an antiparallel bilayer of WS2 on MoS2 in AbA CbC stacking, sites lettered from the bottom, anions in capitals, strained to a common lattice, in an applied vertical field D/ε0, positive upward, atoms held fixed, steps are vacuum above minus below, without the applied field's own drop by rev-vdW-DF2 (remark: not checked against measurements) -> electrostatic potential step at -2 V/nm -2046.9 mV, electrostatic potential step at -1 V/nm -1006.3 mV, electrostatic potential step at -0.4 V/nm -382.0 mV, electrostatic potential step at 0 V/nm 34.3 mV, electrostatic potential step at 0.4 V/nm 450.5 mV, electrostatic potential step at 1 V/nm 1075.0 mV
monolayer α-In2Se3 (tetrahedral side down) atop monolayer α-In2Se3 (tetrahedral side up) in the AcBbA BcCaB arrangement, anions in capital letters, lowest plane first, field D/ε0 applied along the stacking axis, positive bottom to top, atoms not allowed to move, steps give the vacuum over the slab relative to that under it, omitting the drop the field alone would produce by rev-vdW-DF2 (remark: not checked against measurements) -> electrostatic potential step at -2 V/nm -3479.2 mV, electrostatic potential step at -1 V/nm -1744.5 mV, electrostatic potential step at -0.4 V/nm -704.1 mV, electrostatic potential step at 0 V/nm -10.5 mV, electrostatic potential step at 0.4 V/nm 683.1 mV, electrostatic potential step at 1 V/nm 1723.6 mV